Calculated properties

Sc-Pt-In compound Sc₃Pt₄In (R3̄m) by DFT-r2SCAN -> heat of formation -1.19 eV/atom
Ca-Mg-Zn compound Ca₂Mg₃Zn (P6₃/mmc) by DFT-PBEsol -> heat of formation -0.15 eV/atom
silver tin telluride Ag₂SnTe₃ (Fdd2) by TM (remark: doubtful: it includes the strain energy of another functional's geometry) -> heat of formation -0.02 eV/atom
yttrium ruthenium antimonide YRuSb₂ (P4/nmm) by PET-MAD-S 1.6 (machine-learned potential) -> heat of formation -0.68 eV/atom
AgBrCl₅Cs₂Cu (Fmm2) by DFT (LDA) (remark: doubtful: it includes the strain energy of another functional's geometry) -> heat of formation -1.30 eV/atom
tungsten germanide WGe₂ (I4/mmm) by DFT-r2SCAN -> heat of formation 0.13 eV/atom
Hf₂Se₅Te₃Ti₂ (Pm), free-standing 2D crystal, 1 layer by rVV10 -> heat of formation -0.88 eV/atom
Cu2HgSiS4 (Pmn21) by DFT-PBEsol -> heat of formation -0.44 eV/atom
Mg-Y-Sc-Co compound Mg₃YScCo₂ (C2/m) by DFT-r2SCAN -> heat of formation -0.06 eV/atom
Cs₂H₅N (Cm) by DFT (LDA) -> heat of formation -0.41 eV/atom
calcium rhodium phosphide CaRhP (I4₁md) by PET-MAD-S 1.6 (machine-learned potential) -> heat of formation -1.14 eV/atom
tantalum palladium nickel telluride TaPdNiTe₃ (P2₁/m), free-standing 2D crystal, 1 layer by DFT-r2SCAN (remark: doubtful: it includes the strain energy of another functional's geometry) -> heat of formation -0.41 eV/atom
barium palladium phosphide BaPd₂P₄ (I4/mmm) by rVV10 -> heat of formation -0.64 eV/atom
Hf2TaTe6 (C2/m) by HSE06+D3(BJ) -> heat of formation -0.75 eV/atom
Bi₂GeTe₄ (I4̄m2) by vdW-DF3-opt1 -> heat of formation -0.05 eV/atom [lab value: Bi2GeTe4 (R-3m): formation enthalpy -114 kJ/mol, or -0.169 eV/atom]
BaSr2RhO5 (Immm) by DFT-r2SCAN -> heat of formation -2.38 eV/atom
Sc-Ir-Cu-Al compound Sc₄IrCu₂Al (R3̄m) by r2SCAN+SOC (remark: doubtful: it includes the strain energy of another functional's geometry) -> heat of formation -0.59 eV/atom
Cu₂HgSSe₃Sn (Cm) by BEEF-vdW (remark: doubtful: it includes the strain energy of another functional's geometry) -> heat of formation -0.25 eV/atom
As₂C₂Nb₃Ti₃ (Cm) by PET-MAD-S 1.6 (machine-learned potential) -> heat of formation -0.88 eV/atom
Al₃AsB₄N₆ (R3m) by DFT-HSE06 -> heat of formation -0.73 eV/atom
NaLa2TlSeS3 (Pm) by DFT-r2SCAN -> heat of formation -1.90 eV/atom
AsBiO₅Pb (P1̄) by MACE-MPA-0 (machine-learned potential) -> heat of formation -1.49 eV/atom
Hf4ZrSTe9 (Cm), sheet, 1 layer by r2SCAN+D3(BJ) -> heat of formation -0.99 eV/atom
MoSi2-type Al₂Os by DFT (LDA) -> heat of formation -0.53 eV/atom
Co-Ni-Pt-Al compound Co₁₀NiPtAl₄ (Imm2) by DFT-r2SCAN (remark: doubtful: it includes the strain energy of another functional's geometry) -> heat of formation -0.21 eV/atom
RbSSe₂Sn (P1̄) by DFT-r2SCAN -> heat of formation -0.81 eV/atom
lead mercury sulfide Pb₂HgS₃ (C2/m) by PET-OMAD-S (machine-learned potential) -> heat of formation -0.39 eV/atom
La4BiAs2Te (P-1) by DFT-r2SCAN -> heat of formation -1.72 eV/atom
CoGaGe (Pnma) by DFT (LDA) -> heat of formation -0.23 eV/atom
Ti-Hf-Zr compound TiHf₅Zr₃ (P6̄2m) by r2SCAN+rVV10 -> heat of formation 0.04 eV/atom
Ca₃ClPS₂Zn (Immm) by DFT-r2SCAN -> heat of formation -1.71 eV/atom
Ti2Nb3MoSi2 (C2) by DFT-r2SCAN -> heat of formation -0.43 eV/atom